Q: What does HSE06 hybrid DFT give for Taᵢ in alpha-alumina (charge -1, spin 1, about C1 symmetry, nucleus: O with 4 Al at 1.78 to 1.90 Å, part of the defect, 2.94 Å from the atom with the most spin) (remark: this charge is never the stable one; the ground state is unsure)?
A: The integrated p spin density inside the atomic PAW sphere is 0.030 electrons.

Q: What does r²SCAN+rVV10 give for the removal of one surface atom as RhBr3(g) on rhodium (111) surface, bare before adsorption, with 12.1 × 10¹⁴ Br atoms/cm² adsorbed (cell area 0.75 nm²) (remark: not checked against measurements; a rebuilt layer, which a real surface needn't reach; an upper bound; r2SCAN+rVV10's magnetism here may be an artefact)?
A: The lowest-energy removal cost among the sites examined, any ligands taken off the surface is 2.67 eV.

Task: estimate the r²SCAN on r²SCAN+rVV10 geometries result for an O atom (bonded to C and Hf) of intact adsorbed Hf(OEt)4 on bare Ru(0001) slab (surface coverage 0.63 nm⁻²).
Answer: net Bader charge of the oxygen atom in the ground state -1.23 e, Bader charge on core-ionised O, counting the hole's positive charge -0.71 e and gain in QTAIM electron population of the adsorbate due to the core hole (exaggerates the charge transfer) 0.60

Q: What does r2SCAN meta-GGA give for a regular Si-N bond near the interface of nitrided SiO₂ on the polar faces of 4H-SiC (1.6 Å into the amorphous SiO2 from interface 1, the Si face, (0001), of 4H-SiC against nitrided SiO2, total charge 0, reaction: Si-N + H2O → Si-OH + H-N) (remark: one path at one site in one model; may include a change elsewhere in the stack; not checked against measurements)?
A: The relative energy of the initial state (zero: separated neutral site and H₂O gas molecule) is -0.30 eV, the transition-state energy relative to the isolated neutral site and gas-phase H₂O is 1.03 eV and the energy of the final state with respect to the neutral site plus free H₂O is 0.06 eV.

Q: What does PBE0-D3(BJ) on r²SCAN+rVV10 geometries give for one H2O molecule in vitreous La₂Si₂O₇ (at one cell's bottleneck, in a ring of 3 La, 1 Si and 4 O atoms, centred 1.66 Å from the nearest atom of the undisturbed glass, closest contact H to O 1.40 Å) (remark: not checked against measurements; a learned potential made the glass; bonds of the glass change; for the intact gas, which may also react with the glass)?
A: The activation energy for permeation, from the gas phase to the top of the easiest path through the glass is 0.79 eV.

Task: estimate the r²SCAN ΔSCF on r²SCAN+rVV10 geometries result for a Cl atom (bonded to Si) of intact adsorbed SiH3Cl on TiSi₂(001) (Strukturbericht C54, clean surface) (surface coverage 0.64 nm⁻²) (remark: its lab check passed, but had no case like this; the thin slab distorts; the surface is metastable, as it has a lower form; at best metastable, as a reacted form is lower).
Answer: Cl 2p3/2 core-level binding energy (CLBE, Fermi-level reference, aligned to one measured peak) 198.74 eV

Task: estimate the rev-vdW-DF2 result for the band of the Hf-O stretch of OH bonded to two Hf (mixed with the Hf-Cl stretch of Cl bonded to Hf; the lower in wavenumber of 2 such; one mode per cell) at the reacting site after the step O-HfCl3* + H2O → O-HfCl2(OH)* + HCl (earlier: HfCl4 binds at O-H and loses Cl as HCl) on amorphous HfO₂ with 6.7 OH/nm² (simulation cell of 1.2 nm²) (remark: not checked against measurements; one small patch, and a learned potential made the glass; the product may have lower forms; less sure, as it couples to atoms that were held).
Answer: absolute IR intensity A per cell (E-field perpendicular to the surface) 6.3 km/mol

Task: estimate the harmonic transition-state theory on RPBE//rev-vdW-DF2 result for the surface step Si(CH₃)(CHCH₂)* → SiCH₃* + CH₂CH* on aluminum/copper-terminated η2-CuAl(001), cell axes b < c < a.
Answer: log10 k_f(200 °C) in s⁻¹ 3.3, log10 k_f(300 °C) in s⁻¹ 5.2, log10 k_f(400 °C) in s⁻¹ 6.5 and log10 of the reverse rate constant in s⁻¹ at 300 °C, per site at unit coverages 5.6

Q: What does r²SCAN on HSE06 geometries give for Al on Si's site next to B on C's site in 4H-SiC (space group P63mc) (4H polytype, charge -1, spin 1/2, on the hexagonal site of Si and the quasi-cubic site of C, about Cs symmetry, nucleus: B with 3 Si at 1.91 Å and 1 Al at 2.12 Å, part of the defect and with the most spin)?
A: The nuclear quadrupole coupling constant of ¹¹B is 2.18 MHz and the atomic spin population (Voronoi partitioning) is 0.464 electrons.

Q: What does r2SCAN meta-GGA give for tungsten diffusing by the vacancy mechanism in rhodium silicide (space group Pnma, #62) (substitutional on the Rh site, paired with a Rh vacancy, b < a < c setting) (remark: not checked against measurements; an upper bound; activation energies built on it missed their lab check)?
A: The activation energy for migration in the [010] direction is 2.84 eV, the upper-bound migration barrier for diffusion in the (001) plane is 3.00 eV, the upper bound on the barrier to 3D long-range migration, E_m is 3.68 eV and the highest saddle-point energy for solute jumps, relative to the most stable solute–vacancy pair is 2.46 eV.

Q: What does HISS give for B_{Si}-Ge_{Si} in alpha-quartz silica (net spin moment: 1 μB for charge -2, 0 μB for charge -3, metastable defect configuration for charge -3) (remark: one charge is never the lowest (negative U); the pair isn't bound at some charges; an unsure charge correction; such values missed their lab check)?
A: The optical ionization energy (vertical) for electron detrapping from charge -3 is 3.22 eV and the E_em^vert (h⁺ capture, initial q = -3) is 5.75 eV.

Q: What does HSE06 on r²SCAN geometries give for an O atom (bonded to 3 Ga; 3.07 Å from the defect) at an O vacancy (charge +2; the missing O was bonded to 3 Ga; nearest metals Ga at 1.9 Å, Ga at 1.9 Å, Ga at 2.0 Å, Ga at 3.5 Å and Ga at 3.6 Å) in indium gallium oxide (amorphous, 1 In per 5 Ga) (remark: such values missed their lab check; a learned potential made the glass)?
A: The ¹⁷O NMR quadrupolar coupling parameter C_Q is 6.31 MHz.

Q: What does optB88-vdW//rev-vdW-DF2 give for *CH₃CH(CH₃)OH → *CH₃CH(CH₃)O + *H on Mo(110) predosed with fluorine to 10.7 atoms nm⁻² (A = 1.12 nm²) (remark: the same calculation in rev-vdW-DF2 missed its lab check on clean surfaces' barriers; the layer has a lower arrangement that the search missed; the barrier may be too high, as the path starts above the reactants' lowest state)?
A: The activation energy from the adsorbed reactant is 0.89 eV and the ΔΔE_TS (covered − clean, each vs. gas phase) is 0.05 eV.

Q: What does rev-vdW-DF2 give for AlH₃Cl adsorbate on Al/Cu-terminated θ-phase CuAl₂(101) (remark: this method missed its lab check; some starts fell apart, so it may be short-lived)?
A: The formation energy, ΔE_form, using solid Al, HCl gas and H₂ gas as references is -1.57 eV.

Q: What does r²SCAN-D4//ωB97X-D3(BJ) give for the gas-phase dissociative electron attachment e⁻ + Cr(CO)5(NCMe) → Cr(CO)4(NCMe)⁻ (rearranged) + CO (NCMe: acetonitrile) (remark: not checked against measurements; the double hybrid and the other functionals disagree)?
A: The thermochemical threshold E_th(0 K) is 0.14 eV.

Q: What does B3LYP-D4/C-PCM give for the intermediate in the aqueous cleavage of the Si-O bond of Si(OH)2-O in the ring Si(OH)2O(SiH2O) (a cluster model of strained SiO2) by H3PO4 with H3O⁺ (3 further explicit waters, etchant at 1 mol/L, its parts already together, associative path; at this point: adduct)?
A: The r(Si–O_leaving) is 1.719 Å.

Q: What does LAK on r²SCAN geometries give for S-doped InSb (F-43m, 9.0×10²⁰ cm⁻³, 6.25% of Sb sites substituted) (ordered doping with neutral centers, lattice parameters constrained to undoped r2SCAN+rVV10 values, excluding spin-orbit coupling) (remark: not checked against measurements)?
A: The number of free electrons per dopant atom is 1.

Task: estimate the PBEsol on rescaled r²SCAN geometries result for a freestanding [001]-oriented nanowire, 0.94 nm in diameter, of Al₃Hf (space group I4/mmm, #139) (D0₂₂ phase, 36 atoms per 1D cell, Al₂₇Hf₉, 300 K, j ∥ wire axis) (remark: not checked against measurements; partly reconstructed from the ideal cut; a lower structure may have been missed).
Answer: ballistic-limit conductance (chemical potential shift Δμ = -0.2 eV) 1.84 G₀, ballistic-limit conductance (chemical potential shift Δμ = -0.1 eV) 2.16 G₀, ballistic-limit conductance (chemical potential shift Δμ = +0.1 eV) 1.20 G₀ and ballistic-limit conductance (chemical potential shift Δμ = +0.2 eV) 1.78 G₀

Q: What does HSE06 on r²SCAN geometries give for an O atom (bonded to 1 In, 1 Ga and 2 Zn at 1.87 to 2.18 Å) in In-Ga-Zn oxide (amorphous, 1:1:2 metal atomic ratio) (melt-quench model no. 7, without defects) (remark: such values missed their lab check; a learned potential made the glass)?
A: The ¹⁷O NMR quadrupolar coupling parameter C_Q is -3.13 MHz.

Task: estimate the LAK on r²SCAN geometries result for a Zn atom (bonded to 4 O; 3.89 Å from the defect) at interstitial H (charge -1; as H on metal; nearest metals In at 1.8 Å, In at 1.8 Å, In at 3.2 Å, In at 3.5 Å and In at 3.6 Å) in indium zinc oxide (amorphous, 2 In per 1 Zn) (remark: such values missed their lab check; a learned potential made the glass; usually not the lowest form at this charge; includes a lasting rearrangement of the glass).
Answer: ⁶⁷Zn quadrupole coupling constant (C_Q) -24.4 MHz

Q: What does PBE0-D3(BJ)/SMD//B3LYP-D4 give for Al–P bond cleavage in AlCl₂(H₂O)-PH₂ (a cluster model of AlP) by H₃PO₄ in aqueous solution (3 additional explicit waters, etchant concentration 1 mol/L, via initial coordination of the entering group to the metal) (remark: this method missed its lab check; no saddle was found, so a constrained structure stands in for it; in ωB97M-V/SMD it lies below a neighboring minimum, so is no barrier from that side; includes the metal's uptake of water; the metal may hold too few waters)?
A: The Gibbs free energy change at 25 °C on going from the separated reactants to transition state 4 (breaking of the Al-P bond) is -85.1 kJ mol⁻¹.

Q: What does ωB97M-V without VV10//ωB97X-D3(BJ) give for gaseous Ti(NCO)(NMe2)3 (name: tris(dimethylamido)(isocyanato)titanium)?
A: The permanent dipole moment is 4.77 D.

Q: What does HISS give for 2 added H at a regular Ge-Ge bond near the nitridated GeO₂/Ge(001) interface (1.1 Å from interface 2 on the Ge side) (remark: one site in one model; one charge is only metastable; the same calculation in HSE06 missed its lab check)?
A: The (+1/0) charge transition level above the Ge VBM is -0.11 eV.

Task: estimate the r²SCAN on HSE06 geometries result for Au on Si's site next to Se on Si's site in diamond cubic Si (space group Fd-3m) (charge +2, spin 1/2, about Cs symmetry, nucleus: Si with 4 Si at 2.34 to 2.37 Å, 6.08 Å from the atom with the most spin, mean of 2 alike) (remark: the isotropic part lacks core polarization).
Answer: Si-29 contact hyperfine constant -17.0 MHz and A_dip(²⁹Si) (A∥ = A_iso + 2A_dip) -4.54 MHz